Calculated properties

Crystal & System & Functional & Remark & net areal density of Ru atoms added per cycle at 200 °C [atoms/nm²] & net areal density of Ru atoms added per cycle at 300 °C [atoms/nm²] & net areal density of Ru atoms added per cycle at 400 °C [atoms/nm²] \\
\hline
thermal ALD of Ru on Ru(0001) from Ru(CH2CHCHCH2)(CO)3, then O2 & doses: 10 Pa for 2 s then 100 Pa for 10 s, with 5 s purges & a mean-field microkinetic model on rev-vdW-DF2 (worse than guessing on published processes) & this model missed its lab check; the precursor already loosens a ligand as it lands; the model has no sink for the precursor's carbon, so any that stays limits growth; self-limited growth & 3.9 & 4.0 & 4.5 \\